Computed values

| crystal | symmetry | functional | remark | top optical phonon [cm⁻¹] |
|---|---|---|---|---|
| CdZnS2 | P3m1 | DFT (PBEsol) | without LO-TO splitting | 335 |